Q: What does PBEsol give for monoclinic Cu₃WNbTa [Pm, no. 6]?
A: The computed band gap is 0.00 eV.

Q: What does HSE06 give for hexagonal AuCaB [P6̄m2, no. 187]?
A: The computed band gap is 0.00 eV.

Task: estimate the PBEsol result for cubic ZrSc₃O [Pm3̄m, no. 221].
Answer: computed band gap 0.00 eV

Task: estimate the r2SCAN result for cubic TiNH [F4̄3m, no. 216] (fixed ZrNH cell).
Answer: computed band gap 0.69 eV